Simulation summary

## titanium disilicide (Fddd), random substitution of titanium by niobium, Ti-site fraction 19%, overall site fraction 6.2/100
PBEsol results
shortest distance from Nb to the nearest Nb: 3.18 Å
shortest distance from Nb to the nearest Ti: 3.17 Å
shortest distance from Nb to the nearest Si: 2.56 Å
shortest distance from Ti to the nearest Ti: 3.17 Å
shortest distance from Ti to the nearest Si: 2.52 Å
shortest distance from Si to the nearest Si: 2.49 Å

## clean TiN(100), ordered monolayer of the alcohol C18H38O (R-OH → RO* + ½ H2, R = octadecyl), 3.74 molecules/nm², 1 per cell
rev-vdW-DF2 results
remark: this kind of calculation missed its lab check; such tilts were far too large
tilt of the tails from the surface normal: 48 degrees

## the reaction Mo(CH2CHCH2)Cp(CO)2* → Mo(CH2CHCH2)Cp(CO)* + CO* on Mo(110) precovered with 4.6 NH per nm², 1.75 nm² cell
r²SCAN+rVV10//rev-vdW-DF2 results
remark: the same calculation in rev-vdW-DF2 missed its lab check on clean surfaces' barriers; the barrier may be too high, as the path starts above the reactants' lowest state
activation barrier from the adsorbed reactant: 0.72 eV
energy of the transition state relative to the gas-phase reactant: -4.53 eV
energy of the transition state less that on the clean surface, both relative to the gas: 0.80 eV

## diamond cubic silicon, complex of oxygen at an interstitial site and zinc on a lattice site (Oᵢ–Zn(Si)), total spin moment of 0 μB in the 0 charge state and 1 μB in the -1 charge state, with a metastable structure in the 0 charge state
DD-r²SCAN results
remark: such values missed their lab check
emission width at 0 K (electron capture at charge 0): 0.13 eV
emission width at 0 K (hole capture at charge -1): 0.12 eV

## ferroelectric o-phase (Pca21) Hf₀.₅Zr₀.₅O₂ (001) layer between two grounded W (110) contacts, N = 8 cation planes, ordered solid solution, bcc W coherently strained to the film, abrupt single-domain slab, polarization measured from cubic Fm-3m fluorite, P along bottom→top, one O atom inserted between cation planes 7 and 8 from the bottom, one O per 79 Å² in-plane, neutral cell, planes indexed from the interface the polarization points away from
r²SCAN+rVV10 results
remark: not checked against measurements
defect-induced band shift relative to the Fermi level in cation plane 1: 0.03 eV
defect-induced band shift relative to the Fermi level in cation plane 2: 0.08 eV
defect-induced band shift relative to the Fermi level in cation plane 3: 0.12 eV
defect-induced band shift relative to the Fermi level in cation plane 4: 0.16 eV
defect-induced band shift relative to the Fermi level in cation plane 5: 0.19 eV
defect-induced band shift relative to the Fermi level in cation plane 6: 0.18 eV

## clean RuAl(110), ordered monolayer of the alkyne C8H6 (R-C≡CH → RCC* + ½ H2, R = phenyl), 3.99 molecules/nm², 2 per cell
r²SCAN+rVV10 on rev-vdW-DF2 geometries results
remark: not checked against measurements; r2SCAN+rVV10's magnetism here may be an artefact
reaction energy per molecule (from the uncoated surface and the gas, negative if favourable): -2.76 eV
work function of the uncoated surface: 4.81 eV

## an O vacancy with added H and F near the interface of amorphous SiO2 on amorphous InGaZnO4, 1.6 Å into the amorphous SiO2 from interface 1
HSE06 results
remark: one site in one model; one charge is only metastable; includes a wider rearrangement of the stack; this method missed its lab check
transition level above valence band of amorphous InGaZnO4 (+2/0): 3.61 eV

## *CHN(CH)CH₂CH₂N → *CHN(CH)CH₂CHN + *H on the Co/Si-terminated CoSi₂(110) facet
RPBE//rev-vdW-DF2 results
activation barrier from the adsorbed reactant: 1.56 eV